First-principles data

Sb$_2$STe$_2$ in C2/m, no. 12, bismuth at the tellurium position (2-fold site), 8.33% Bi doping | r²SCAN+D3(BJ) | density of states within about 0.4 eV of the Fermi level 0.111 states/eV per atom
Hf2ZrTi2N5 in I4/mmm, O substituting for N (next to 4 Hf, 1 Ti and 1 Zr), 4% O | DFT-PBE | density of states within about 0.4 eV of the Fermi level 0.383 states/eV per atom
Mg$_3$Ni$_3$As$_4$ in R3m, no. 160 | DFT-PBE | density of states within about 0.4 eV of the Fermi level 0.436 states/eV per atom
Ti$_4$C$_3$N in R$\bar{3}$m, no. 166, neutral antisite nitrogen on the carbon sublattice (site 1 of 2), supercell of 32 atoms | BLYP | density of states within about 0.4 eV of the Fermi level 0.256 states/eV per atom
Pt2SSe3 in P3m1, Sb substituting for Se (site 3 of 3), 16.7% Sb | PBE+D3(BJ) | density of states within about 0.4 eV of the Fermi level 0.277 states/eV per atom
Li$_9$Ge$_4$ in P6$_3$/mmc, no. 194 | DFT-PBE | density of states within about 0.4 eV of the Fermi level 0.206 states/eV per atom
GeSi$_5$C$_5$Sn in P3m1, no. 156, neutral carbon vacancy (site 3 of 5), supercell of 36 atoms | GFN1-xTB (tight binding) | density of states within about 0.4 eV of the Fermi level 0.194 states/eV per atom
Nb$_2$S$_3$Se in P3m1, no. 156, neutral niobium vacancy (next to 3 S and 3 Se), supercell of 24 atoms | PBE+D3(BJ) (remark: doubtful) | density of states within about 0.4 eV of the Fermi level 0.541 states/eV per atom
W$_2$GeSi$_3$ in Cm, no. 8, gallium at the germanium position, 25% Ga doping | LAK | density of states within about 0.4 eV of the Fermi level 0.185 states/eV per atom
CaIrSi$_3$ in I4mm, no. 107, gallium at the silicon position (5-fold site), 1/15 substitution | optB88-vdW | density of states within about 0.4 eV of the Fermi level 0.368 states/eV per atom
Hf$_2$CSn MAX phase in P6$_3$/mmc, no. 194 | DFT-PBE | density of states within about 0.4 eV of the Fermi level 0.358 states/eV per atom
WMo$_3$Si$_8$ in C2/m, no. 12, neutral silicon vacancy (site 4 of 4), supercell of 36 atoms | DFT-PBEsol | density of states within about 0.4 eV of the Fermi level 0.334 states/eV per atom
Sn2Si3C4Ge in P3m1, neutral Si vacancy (next to 4 C), 40-atom cell | DFT (LDA) | density of states within about 0.4 eV of the Fermi level 0.143 states/eV per atom
CoSe in P63/mmc | DFT-r2SCAN | density of states within about 0.4 eV of the Fermi level 0.783 states/eV per atom
In4Te3 in R-3m, Cl substituting for Te (site 2 of 2), 8.33% Cl | DFT-r2SCAN | density of states within about 0.4 eV of the Fermi level 0.392 states/eV per atom
W$_3$Mo in Cmmm, no. 65, neutral interstitial carbon atom, supercell of 36 atoms | DFT-r2SCAN | density of states within about 0.4 eV of the Fermi level 0.490 states/eV per atom